First-principles data

Q: What does PET-OMAD-S (machine-learned potential) give for rhombohedral ordered Ga0.375Al0.625Sb [R3m, No. 160]?
A: The mean atomic volume is 28.9 Å3/atom.

Task: estimate the HSEsol result for orthorhombic CrCu5 [Cmmm, No. 65] (remark: not the ground state).
Answer: density of electronic states g(E) within roughly 0.2 eV on either side of the Fermi level 0.252 states/eV per atom, spin polarisation of the electronic states near the Fermi level -17.02 % and maximum site-projected spin moment 3.838 Bohr magnetons

Q: What does r2SCAN give for TeSeO6 [R-3] (1 + 1 superlattice)?
A: The directionally averaged hole effective mass (harmonic mean) is 2.253 m_e and the highest Gamma-point phonon wavenumber of the calculated cell is 805.2 cm-1.

Task: estimate the r2SCAN+rVV10 result for CrGa2O4 [P-3m1].
Answer: formation enthalpy -1.98 eV/atom

Q: What does WC give for SnGe4C [I-4m2] (at 2 GPa)?
A: The mean atomic volume is 20.1 Å3/atom.

Q: What does PBEsol give for monoclinic MgRb2Se4Th [P2/m, No. 10]?
A: The directionally averaged hole effective mass (harmonic mean) is 0.715 m_e, the Voigt–Reuss–Hill shear modulus is 19.10 GPa, the Hill Young's modulus EH is 48.85 GPa, the νH is 0.279 and the longitudinal sound velocity vl (polycrystalline) is 3.471 km s⁻¹.

Q: What does r2SCAN+SOC give for MgRhZnGa [F-43m]?
A: The density of electronic states g(E) within roughly 0.2 eV on either side of the Fermi level is 0.360 states/eV per atom and the average Fermi velocity is 8.541 10⁵ m/s.

Task: estimate the r2SCAN result for TiW3CN3 [Pmm2].
Answer: mean atomic volume 10.1 Å3/atom

Task: estimate the HSE06 result for rhombohedral Al2CuNiPt2 [R3m, No. 160].
Answer: mean atomic volume 16.2 Å3/atom

Q: What does PET-MAD-S 1.6 (machine-learned potential) give for tetragonal ordered GaSb0.2As0.8 [I-4m2, No. 119]?
A: The mean atomic volume is 24.0 Å3/atom.

Task: estimate the SevenNet-0 (machine-learned potential) result for tetragonal Ga4GeP2Se [I-42m, No. 121].
Answer: lowest zone-center optical phonon frequency (negative if imaginary) 76.72 cm-1

Q: What does r2SCAN give for hexagonal PSi2Zr6 [P-62m, No. 189] (using the Zr6Al2P cell parameters)?
A: The ρ(300 K) is 32.7 μΩ-cm.